Computed values

Formula  Case  Method  Remark  Result
methylated amorphous SiO2 (a model of SiOCH), with 2.8 Si-CH3 and 1.4 OH per nm², carrying the product of O-H* + Mo(PhEt)2 → O-Mo(PhEt)(PhEt·H)*  reaction Mo(PhEt)(PhEt·H)* + H2 → MoH(PhEt)* + PhEt·H2, 1.45 nm² cell  optB88-vdW//r2SCAN+rVV10  not checked against measurements; a lower path may exist; one patch of a glass that a learned potential made; the precursor's own reaction is doubtful; the slab may have a lower form  activation barrier from the adsorbed state 0.98 eV; ΔE_TS (vs. separated reactants) 0.88 eV
NH-covered TiN(111) with one group on every site that the next nitrogen layer would occupy  reaction N-H* + Hf(NEtMe)4 → N-Hf(NEtMe)3* + HNEtMe (Hf(NEtMe)4 = tetrakis(ethylmethylamido)hafnium), 1.47 nm² cell  rev-vdW-DF2//r2SCAN+rVV10  r2SCAN+rVV10 missed its lab check on barriers; from a constrained structure, not a true saddle  activation barrier from the adsorbed state 1.13 eV; ΔE_TS (vs. separated reactants) 0.29 eV
β-Si3N4(0001) with 6.0 OH and 6.0 NH per nm², carrying the product of Mo(cht)(CO)3 → Mo(cht)(CO)2* + CO  reaction Mo(cht)(CO)2* + H2 → MoH(CO)2(cht·H)*, 1.50 nm² cell  r2SCAN+rVV10  not checked against measurements; an approximate top, which may be no true saddle; the precursor's own reaction is doubtful; the slab has a lower form  activation barrier from the adsorbed state 1.35 eV; ΔE_TS (vs. separated reactants) 1.28 eV
Ru (0001), bare  reaction imidazole → N2C3H3* + H* (by N-H scission), 1.01 nm² cell  rev-vdW-DF2//r2SCAN+rVV10  r2SCAN+rVV10 missed its lab check on barriers  activation barrier from the adsorbed state 0.73 eV; ΔE_TS (vs. separated reactants) -0.97 eV
a-MoO3 with 4.1 OH/nm² (Mo native oxide model)  reaction C4H10O3P* + H2 → BuPO3H2 + H* at a full inhibitor layer of butylphosphonic acid (bound by BuPO3H2 + OH* → PC4H10O3* + H2O; 3.4 per nm²), 1.46 nm² cell  r2SCAN+rVV10  this method missed its lab check on layers' densities and losses; from a constrained structure, not a true saddle; one patch of a glass that a learned potential made; the reference surface relaxed to a lower form  activation barrier from the adsorbed state 1.33 eV; ΔE_TS (vs. separated reactants) 1.26 eV
amorphous HfO2 film surface with an areal OH density of 6.7/nm²  reaction O-H* + Mo(PhEt)2 → O-Mo(PhEt)(PhEt·H)* (Mo(PhEt)2 = bis(ethylbenzene)molybdenum), 1.19 nm² cell  optB88-vdW//r2SCAN+rVV10  r2SCAN+rVV10 missed its lab check on barriers; a lower path may exist; crowded by its periodic images; one patch of a glass that a learned potential made  activation barrier from the adsorbed state 1.51 eV; ΔE_TS (vs. separated reactants) -0.01 eV
Si(100)-(2×1) with two Cl per dimer, one on each dimer atom  reaction Hf(MeCp)2Me(OMe) → HfC13H17O(Cl)* + CH3* (in which the surface's Si-Cl bond parts, with what it took from the surface in brackets; Hf(MeCp)2Me(OMe) = methoxo(methyl)bis(methylcyclopentadienyl)hafnium), 1.18 nm² cell  rev-vdW-DF2//r2SCAN+rVV10  r2SCAN+rVV10 missed its lab check on barriers  activation barrier from the adsorbed state 1.66 eV; ΔE_TS (vs. separated reactants) 1.09 eV
clean distorted cubic-phase TaN(100)  reaction Ru(EtCp)(dmpd) → C14H19Ru* + H* (by C-H scission, on the surface's metal atoms; Ru(EtCp)(dmpd) = (2,4-dimethylpentadienyl)(ethylcyclopentadienyl)ruthenium), 1.54 nm² cell  optB88-vdW//r2SCAN+rVV10  r2SCAN+rVV10 missed its lab check on barriers; a higher saddle may lie on the way; a structure isn't fully relaxed; crowded by its periodic images; its electronic state is in doubt; other bonds change too; the adsorbed molecule has a nearly broken bond; the ideal slab's distortion is peculiar to this cell  activation barrier from the adsorbed state 1.60 eV
OH-terminated wz-CoO(0001), 5.7 bridge-bonded OH per nm², a model for cobalt's native oxide  reaction Mo(NtBu)2(NMe2)2 → Mo(NtBu)2(NMe2)* + NMe2* (Mo(NtBu)2(NMe2)2 = bis(tert-butylimido)bis(dimethylamido)molybdenum), 1.40 nm² cell  rev-vdW-DF2//r2SCAN+rVV10  r2SCAN+rVV10 missed its lab check on barriers; a lower path may exist; this method nearly closes the oxide's gap  activation barrier from the adsorbed state 0.81 eV; ΔE_TS (vs. separated reactants) -0.62 eV
Cu (111), bare  reaction MoO2(acac)2 → C10H13MoO6* + H* (by C-H scission; MoO2(acac)2 = bis(acetylacetonato)dioxomolybdenum), 1.48 nm² cell  optB88-vdW//r2SCAN+rVV10  r2SCAN+rVV10 missed its lab check on barriers; from a constrained structure, not a true saddle  activation barrier from the adsorbed state 1.06 eV; ΔE_TS (vs. separated reactants) -0.55 eV
amorphous-like RuO2 layer on Ru(0001) with 3.8 surface OH per nm² (modelling Ru's native oxide)  reaction O-H* + Zr(NMe2)4 → O-Zr(NMe2)3* + HNMe2 (Zr(NMe2)4 = tetrakis(dimethylamido)zirconium), 1.57 nm² cell  optB88-vdW//r2SCAN+rVV10  r2SCAN+rVV10 missed its lab check on barriers; includes a change of the surface's moments; includes a rearrangement of the surface; its electronic state is in doubt; one patch of a glass that a learned potential made  activation barrier from the adsorbed state 0.18 eV
AlN(0001), with NH2 on three in four of the top Al atoms and NH3 on the rest, carrying the product of N-H* + Ru(EtCp)(dmpd) → N-Ru(EtCp)* + Hdmpd  reaction Ru(EtCp)* + H2 → RuH* + EtCpH, 1.00 nm² cell  rev-vdW-DF2//r2SCAN+rVV10  not checked against measurements; a lower path may exist; a structure isn't fully relaxed; the polar slab has an unscreened field; the precursor's own reaction is doubtful; the saddle covers only part of the step; the saddle may be that of another motion  activation barrier from the adsorbed state 2.09 eV; ΔE_TS (vs. separated reactants) 1.96 eV
Si0.5Ge0.5(100) with Si–Ge dimers each carrying OH on the Si and H on the Ge, the OH alternating sides along the row  reaction O-H* + RuO4 → O-RuO3(OH)*, 1.22 nm² cell  optB88-vdW//r2SCAN+rVV10  r2SCAN+rVV10 missed its lab check on barriers; a lower path may exist; a lower, reacted state exists; an electron probably moves on adsorption; one random arrangement of the alloy  activation barrier from the adsorbed state 0.47 eV
(0001)-oriented 4H-SiC whose topmost Si atoms each carry one chemisorbed H  reaction Si-H* + Ru(PhEt)(Et-chd) → Si-Ru(Et-chd)(PhEt·H)* (Ru(PhEt)(Et-chd) = (1-ethyl-1,4-cyclohexadiene)(ethylbenzene)ruthenium), 0.98 nm² cell  HSE06-D3(BJ)//r2SCAN+rVV10  r2SCAN+rVV10 missed its lab check on barriers; a higher saddle may lie on the way; a lower path may exist; crowded by its periodic images; on the hexagonally stacked one of this polytype's two terraces  activation barrier from the adsorbed state 2.42 eV
Mo (110), bare  reaction MoF6 → MoF4* + F* + F* at a full inhibitor layer of aniline (bound by aniline → C6H6N* + ½ H2; 2.6 per nm²), 1.54 nm² cell  rev-vdW-DF2//r2SCAN+rVV10  not checked against measurements; the adsorbed precursor is ionized, so this holds only at about one per cell; the inhibitors move aside, over an unknown barrier  activation barrier from the adsorbed state 1.33 eV